Calculated properties

We ran hybrid DFT (HSE06) on KLaBr4 (space group P4/mmm) and found that its a-axis lattice constant is 5.152 Å, its c lattice constant is 7.838 Å, its ρ_calc is 3.973 g/cm^3 and its avg. NN distance r_NN is 3.156 Å.

When Ti5Ga (space group Cmmm) is calculated with SOGGA11, the mean atomic volume is 18 Å^3/atom.

When CuInSn (space group P4mm) (at 1 GPa) is calculated with PET-OMAD-S (machine-learned potential), the mean atomic volume is 20 Å^3/atom.

When aluminum monotelluride (space group Fm-3m) (on the lattice of InTe) is calculated with N12-SX, the theoretical electronic band gap is 0.0 eV.

When Cd2Zn2TeS3 (space group Cm) is calculated with DFT (PBEsol), the formation energy from the elements is -0.6 eV atom⁻¹.

When Rh8Al5Ga3 (space group P1) (P1 order with 50% unlike pairs) is calculated with PET-OMAD-S+D3(BJ) (machine-learned potential), the energy relative to the P1 ordering with 58% unlike pairs is -0.794 meV per atom.

We ran GW (G0W0 from r2SCAN) on SrGe2I6 (space group C2/m) (+2% biaxial strain in the (001) plane) and found that its theoretical electronic band gap is 3.3 eV.

We ran DFT (r2SCAN) on In2Al2P3Sb (space group Cm) (on the lattice of Ga2Al2P3Sb) and found that its Hill shear modulus is 35.72 GPa, its VRH Young's modulus is 96.31 GPa, its isotropic Poisson ratio (VRH) is 0.348, its polycrystalline longitudinal sound velocity is 5.756 km/s and its aggregate shear-wave velocity V_S is 2.779 km/s.